[r2SCAN meta-GGA] Ga2Al5Sb7 (R3m), +1% biaxial strain in the (0001) plane: strain component in the direction normal to (0001) = -0.486 %
[HSE06 hybrid DFT] Hf1 Ni2 Si2 Ti1 (R3m), -0.5% biaxial strain in the (0001) plane: strain component in the direction normal to (0001) = 0.323 %
[rev-vdW-DF2] Hf2 S6 V1 (R-3), +1.5% biaxial strain in the (0001) plane: strain component in the direction normal to (0001) = -0.814 %
[GGA-PBEsol] Ce2 O2 S1 (P-3m1), +2% biaxial strain in the (0001) plane: strain component in the direction normal to (0001) = -1.533 %